{"compound": "H–Si–S–Si(O)–H dimers", "method": "Quantum ESPRESSO (PBE, equivalent core)", "O 1s binding energy shift [eV]": -1.19, "left-atom Si 2p BE shift [eV]": 0.67, "right-atom Si 2p BE shift [eV]": 1.20}
{"compound": "O-bridged Si dimer terminated by F (left) and CH3 (right) at a strain of +1%", "method": "Quantum ESPRESSO (PBE, equivalent core)", "O 1s binding energy shift [eV]": -0.65, "left-atom Si 2p BE shift [eV]": 2.03, "right-atom Si 2p BE shift [eV]": 1.22}
{"compound": "dimerized H3CO-Si(O)-O-Si-CCH surface subjected to +1% strain", "method": "VASP (PBE, half hole)", "O 1s binding energy shift [eV]": 0.12, "right-atom Si 2p BE shift [eV]": 1.34}
{"compound": "oxygen-bridged silicon dimer functionalized with HO– (left) and –OH (right)", "method": "VASP (PBE, half hole)", "O 1s binding energy shift [eV]": 0.79}
{"compound": "oxygen-bridged dimer of Si (left) and Si(O)(O) (right), each capped with fluorine, subjected to +1% strain", "method": "Quantum ESPRESSO (PBE, equivalent core)", "O 1s binding energy shift [eV]": 0.12, "right-atom Si 2p BE shift [eV]": 4.25}
{"compound": "H3CO-Si(CH2)-O-Si(O)(O)-F dimer structure at an applied strain of +1%", "method": "VASP (PBE, initial state)", "O 1s binding energy shift [eV]": -0.37, "right-atom Si 2p BE shift [eV]": 2.01}
{"compound": "H3C–Si–O–Si–OH dimers", "method": "Quantum ESPRESSO (PBE, equivalent core)", "O 1s binding energy shift [eV]": 0.42, "left-atom Si 2p BE shift [eV]": 1.29}
{"compound": "Cl–Si–O–Si(O)–H dimer structure", "method": "VASP (PBE, half hole)", "O 1s binding energy shift [eV]": -0.84, "left-atom Si 2p BE shift [eV]": 1.72}
{"compound": "HO–Si(NH)(O)–CH2–Si–H dimer on a surface strained by +0.5%", "method": "Quantum ESPRESSO (PBE, equivalent core)", "O 1s binding energy shift [eV]": 0.66, "left-atom Si 2p BE shift [eV]": 2.90}
{"compound": "H3CO–Si(O)(O)–Si–NH2 dimers at +0.5% strain", "method": "VASP (PBE, half hole)", "O 1s binding energy shift [eV]": 0.57, "left-atom Si 2p BE shift [eV]": 2.72, "right-atom Si 2p BE shift [eV]": 0.87}
{"compound": "H2N–Si(NH)–CH2–Si–OH dimer on a +1.5% strained surface", "method": "VASP (PBE, initial state)", "O 1s binding energy shift [eV]": -0.59, "N 1s binding energy shift [eV]": 0.35, "left-atom Si 2p BE shift [eV]": 0.58, "right-atom Si 2p BE shift [eV]": 0.34}
{"compound": "H2N–Si–Si–OH dimers", "method": "r²SCAN ΔSCF with a full core hole", "O 1s binding energy shift [eV]": 0.04, "left-atom Si 2p BE shift [eV]": 0.46}
{"compound": "dimerized H2N-Si(O)-O-Si-CN surface subjected to +0.5% strain", "method": "r²SCAN ΔSCF with a full core hole", "O 1s binding energy shift [eV]": -0.60, "left-atom Si 2p BE shift [eV]": 1.69}
{"compound": "H3CO–Si(NH)–NH–Si–OCH3 dimers at −1% strain", "method": "VASP (PBE, initial state)", "O 1s binding energy shift [eV]": 0.25, "right-atom Si 2p BE shift [eV]": 0.80}
{"compound": "HO–Si–NH–Si(O)(O)–OH dimers at −0.5% strain", "method": "VASP (PBE, initial state)", "O 1s binding energy shift [eV]": -0.54, "right-atom Si 2p BE shift [eV]": 1.72}
{"compound": "Si–CH2–Si dimer capped with H3CO on the left and F on the right and strained by +1.5%", "method": "VASP (PBE, half hole)", "O 1s binding energy shift [eV]": -0.49, "right-atom Si 2p BE shift [eV]": 1.24}